DFT results

At the r²SCAN + spin-orbit coupling level, KTl2AlF6 (Fm-3m) shows an energy separation of the spin-split valence bands of 0.00 meV, a valence-band spin-splitting strength αv of 0.00 eV Å, a conduction-band spin splitting of 0.00 meV and a CB spin-splitting coefficient α of 0.00 eV Å.